Computed values

At the rev-vdW-DF2 level, CHC/CoSi(100) with mixed Co/Si termination shows a q_Bader(ads) of -0.98 e, a Δφ on adsorption at 1.17 nm² per adsorbate of -0.11 eV and an ω_max of the adsorbate (harmonic) of 3197 cm⁻¹. According to rev-vdW-DF2, SiH on Si-precovered Rh(211) (20.6 Si/nm²) (1.07 nm² surface supercell) (remark: the surface itself rearranges; the layer rearranges into a lower form than its reference; the layer has a lower arrangement that the search missed) has a q_Bader(ads) of -0.01 e, a change in work function due to adsorption of -0.10 eV and an ω_max of the adsorbate (harmonic) of 2100 cm⁻¹.